compound, system, theory, remark, result
F-covered TiN(111) with all sites of the next N plane occupied by F, "reaction F* + MoCl5 → Cl* + MoFCl4, 0.93 nm² cell", RPBE//r²SCAN+rVV10, "r2SCAN+rVV10 missed its lab check on barriers; an approximate top, which may be no true saddle", activation barrier (from the adsorbed state) 1.79 eV; transition-state energy (relative to the separated reactants) 1.93 eV
amorphous SiO2 with 4.1 OH·nm⁻² following the surface reaction O-H* + Ru(cymene)(chd) → O-Ru(cymene)(chd·H)*, "reaction Ru(cymene)(chd·H)* + H2 → RuH(cymene)(chd·H)* + H* (with that H on an atom that held the fragment), 1.45 nm² cell", r²SCAN+rVV10, not checked against measurements; a lower path may exist; one patch of a glass that a learned potential made; the precursor's own reaction is doubtful; the slab has a lower form, activation barrier (from the adsorbed state) 1.11 eV; transition-state energy (relative to the separated reactants) 0.97 eV
m-HfO2(-111) with surface hydroxyls present as bridging OH (2.3 nm⁻²) and terminal OH (2.3 nm⁻²), "reaction O-H* + Ru(tmm)(CO)3 → O-Ru(CO)3(tmm·H)* (Ru(tmm)(CO)3 = tricarbonyl(trimethylenemethane)ruthenium), 1.31 nm² cell", rev-vdW-DF2//r²SCAN+rVV10, r2SCAN+rVV10 missed its lab check on barriers; a lower path may exist; the adsorbed and transition states count from slightly different forms of the surface; the reference surface relaxed to a lower form; the surface rearranged as it relaxed, activation barrier (from the adsorbed state) 1.26 eV
bare Cu(110) surface, "reaction MoCl5 → MoCl5* (between the inhibitors) at a full inhibitor layer of aniline (bound by aniline → C6H6N* + ½ H2; 3.7 per nm²), 1.08 nm² cell", r²SCAN+rVV10, "not checked against measurements; the adsorbed precursor is ionized, so this holds only at about one per cell; the top may be a constrained point on the way into the layer", activation barrier (from the adsorbed state) 0.34 eV
bare amorphous Al2O3, "reaction Mo(PhEt)2 → Mo(PhEt)* + PhEt (Mo(PhEt)2 = bis(ethylbenzene)molybdenum), 1.11 nm² cell", rev-vdW-DF2//r²SCAN+rVV10, "r2SCAN+rVV10 missed its lab check on barriers; a lower path may exist; crowded by its periodic images; from a constrained structure, not a true saddle; includes a rearrangement of the surface; one patch of a glass that a learned potential made", activation barrier (from the adsorbed state) 1.31 eV
"Si(110), with one H on each top Si atom", "reaction GeCl4 → GeCl3* + Cl* (opening one of the surface's Si-Si bonds), 1.25 nm² cell", rev-vdW-DF2//r²SCAN+rVV10, r2SCAN+rVV10 missed its lab check on barriers; a lower path may exist; a structure isn't fully relaxed, activation barrier (from the adsorbed state) 2.64 eV; transition-state energy (relative to the separated reactants) 2.33 eV
bare W(110) surface, "reaction C8H18O3P* + H2 → OctPO3H2 + H* at a full inhibitor layer of octylphosphonic acid (bound by OctPO3H2 → PC8H18O3* + ½ H2; 5.4 per nm²), 1.48 nm² cell", RPBE//r²SCAN+rVV10, r2SCAN+rVV10 missed its lab check on layers' densities and losses, activation barrier (from the adsorbed state) 1.01 eV; transition-state energy (relative to the separated reactants) 1.35 eV; reaction energy (from the separated reactants to the adsorbed products) 1.18 eV; reaction energy (from the separated reactants to the separated products) -1.26 eV; desorption energy of the gaseous product -2.44 eV
"dimerized (100) face of Si0.5Ge0.5 (2×1 reconstruction, every dimer atom singly H-terminated)", "reaction Si-H* + MoO2Cl2 → Si-Cl* + MoHO2Cl, 1.22 nm² cell", rev-vdW-DF2//r²SCAN+rVV10, r2SCAN+rVV10 missed its lab check on barriers; one random arrangement of the alloy, activation barrier (from the adsorbed state) 0.86 eV; transition-state energy (relative to the separated reactants) 0.48 eV
bare Ru(0001) surface, "reaction MoO2(acac)2 → C10H13MoO6* + H* (by C-H scission; MoO2(acac)2 = bis(acetylacetonato)dioxomolybdenum), 1.57 nm² cell", optB88-vdW//r²SCAN+rVV10, r2SCAN+rVV10 missed its lab check on barriers; a bond of the adsorbed molecule is much longer than in the gas; a structure isn't fully relaxed, activation barrier (from the adsorbed state) 0.23 eV